DFT-r2SCAN run on CsNiCl3-type caesium cadmium bromide finished: mass per unit volume = 4.56 g/cc, E_hull (compound itself excluded from the hull) = -24 meV atom⁻¹, atomization energy per atom = 2.65 eV/atom; vs experiment: density = 4.77 g/cm³ (hexagonal)
r2SCAN+rVV10 run on KCuHfTe3 [Cmcm] finished: mass per unit volume = 6.43 g/cc, atomization energy per atom = 4.11 eV/atom, D(EF) = 0.029 per eV per atom
r2SCAN+U run on CoMnRh2O6 [R3] finished: mass per unit volume = 6.73 g/cc, E_hull (compound itself excluded from the hull) = 49 meV atom⁻¹
r2SCAN+rVV10 run on KNbO2 [R-3m] finished: mass per unit volume = 5.42 g/cc, E_hull (compound itself excluded from the hull) = 23 meV atom⁻¹, atomization energy per atom = 5.72 eV/atom
DFT-r2SCAN run on Mg3Hf2Ta2S8 [Cm] finished: mass per unit volume = 6.63 g/cc, E_hull (compound itself excluded from the hull) = 67 meV atom⁻¹, atomization energy per atom = 5.30 eV/atom
DFT-r2SCAN run on KMgN [Cmce] finished: mass per unit volume = 2.15 g/cc, atomization energy per atom = 2.74 eV/atom
DFT-r2SCAN run on Cs4Pb3P4S15 [P1] finished: mass per unit volume = 3.69 g/cc, atomization energy per atom = 3.46 eV/atom
DFT-r2SCAN run on MnCo2 [P4/mmm] finished: mass per unit volume = 8.20 g/cc, E_hull (compound itself excluded from the hull) = 25 meV atom⁻¹, atomization energy per atom = 4.35 eV/atom, D(EF) = 0.45 per eV per atom
r2SCAN+rVV10 run on cesium hydride (CsH) [Fd-3m] finished: mass per unit volume = 3.64 g/cc, E_hull (compound itself excluded from the hull) = 430 meV atom⁻¹, atomization energy per atom = 1.43 eV/atom; vs experiment: CsH (Fm-3m): cohesive energy = 82 kcal/mol; CsH (rock salt, Fm-3m): density = 3.41 g/cm³ (X-ray density)
r2SCAN+U run on CdCoO3 [P-1] finished: mass per unit volume = 6.67 g/cc, E_hull (compound itself excluded from the hull) = 84 meV atom⁻¹
r2SCAN+rVV10 run on Fr2MgI4 [I4/mmm] finished: mass per unit volume = 5.02 g/cc, E_hull (compound itself excluded from the hull) = 31 meV atom⁻¹
r2SCAN+rVV10 run on TaICl3 [Immm] finished: mass per unit volume = 4.92 g/cc, E_hull (compound itself excluded from the hull) = 15 meV atom⁻¹, atomization energy per atom = 4.10 eV/atom
r2SCAN+U run on KSrTiOsO6 [P4/nmm] finished: mass per unit volume = 6.39 g/cc, E_hull (compound itself excluded from the hull) = 1 meV atom⁻¹, D(EF) = 0.07 per eV per atom
r2SCAN+U run on CdMnO2 [C2/m] finished: mass per unit volume = 6.86 g/cc, E_hull (compound itself excluded from the hull) = 27 meV atom⁻¹
DFT-r2SCAN run on ZrAg [Cmcm] finished: mass per unit volume = 8.30 g/cc, E_hull (compound itself excluded from the hull) = 141 meV atom⁻¹, atomization energy per atom = 4.26 eV/atom, D(EF) = 0.82 per eV per atom
DFT-r2SCAN run on Sr3Co2N3 [I4/mmm] finished: mass per unit volume = 4.87 g/cc, atomization energy per atom = 4.31 eV/atom, D(EF) = 0.322 per eV per atom
DFT-PBE run on Ba3UAs4 [I-43m] finished: mass per unit volume = 6.15 g/cc, E_hull (compound itself excluded from the hull) = 329 meV atom⁻¹, atomization energy per atom = 3.65 eV/atom, D(EF) = 0.67 per eV per atom
DFT-r2SCAN run on KZnAs [P-6m2] finished: mass per unit volume = 3.77 g/cc, E_hull (compound itself excluded from the hull) = 9 meV atom⁻¹
DFT-r2SCAN run on WAlB [Cmcm] finished: mass per unit volume = 10.64 g/cc, atomization energy per atom = 6.24 eV/atom, D(EF) = 0.189 per eV per atom
DFT-PBE run on cobalt(II) chloride (CoCl2) [Cmce] finished: mass per unit volume = 2.94 g/cc, E_hull (compound itself excluded from the hull) = -21 meV atom⁻¹, atomization energy per atom = 3.24 eV/atom; vs experiment: CoCl2 (CdCl2 type, R-3m): density = 3.356 g/cm³; CoCl2 (R-3m): cohesive energy = 3.42 eV per atom (heats of formation)
DFT-r2SCAN run on gamma′-Fe4N [Pm-3m] finished: mass per unit volume = 7.24 g/cc, E_hull (compound itself excluded from the hull) = 18 meV atom⁻¹, atomization energy per atom = 4.75 eV/atom, D(EF) = 0.48 per eV per atom; vs experiment: density = 7212 kg/m³ (E2_1 cubic)
DFT-r2SCAN run on HfMnPd2 [Fm-3m] finished: mass per unit volume = 11.13 g/cc, E_hull (compound itself excluded from the hull) = 52 meV atom⁻¹, atomization energy per atom = 5.04 eV/atom, D(EF) = 0.61 per eV per atom
DFT-r2SCAN run on lanthanum nickel carbide (LaNiC2) [Amm2] finished: mass per unit volume = 6.61 g/cc, E_hull (compound itself excluded from the hull) = -37 meV atom⁻¹, atomization energy per atom = 6.30 eV/atom, D(EF) = 0.51 per eV per atom
r2SCAN+U run on CaSO4 [I41/a] finished: mass per unit volume = 3.31 g/cc; vs experiment: CaSO4 (anhydrite, Cmcm): density = 2.97 g/cm³ (mineral specific gravity)
DFT-r2SCAN run on SmPdCd [P-62m] finished: mass per unit volume = 9.16 g/cc, E_hull (compound itself excluded from the hull) = -11 meV atom⁻¹, D(EF) = 0.66 per eV per atom
r2SCAN+U run on LiVTc2O6 [P1] finished: mass per unit volume = 5.67 g/cc, E_hull (compound itself excluded from the hull) = 37 meV atom⁻¹
DFT-r2SCAN run on divanadium hydride (V2H) [P42/nnm] finished: mass per unit volume = 5.86 g/cc, E_hull (compound itself excluded from the hull) = 34 meV atom⁻¹, atomization energy per atom = 4.05 eV/atom, D(EF) = 0.76 per eV per atom
DFT-PBE run on KNaCdTe2 [C2/m] finished: mass per unit volume = 3.93 g/cc, E_hull (compound itself excluded from the hull) = 17 meV atom⁻¹, atomization energy per atom = 2.30 eV/atom
DFT-r2SCAN run on Ti2TaC2 [P63mc] finished: mass per unit volume = 8.19 g/cc, atomization energy per atom = 7.32 eV/atom, D(EF) = 0.431 per eV per atom
r2SCAN+U+rVV10 run on MnRuBr6 [R-3] finished: mass per unit volume = 5.19 g/cc, E_hull (compound itself excluded from the hull) = 67 meV atom⁻¹, D(EF) = 0.56 per eV per atom
DFT-r2SCAN run on Hf3TiGe2 [P42/mmc] finished: mass per unit volume = 10.88 g/cc, E_hull (compound itself excluded from the hull) = 56 meV atom⁻¹, atomization energy per atom = 5.97 eV/atom, D(EF) = 0.43 per eV per atom
r2SCAN+U run on NiCrF6 [Pn-3] finished: mass per unit volume = 3.79 g/cc, E_hull (compound itself excluded from the hull) = 12 meV atom⁻¹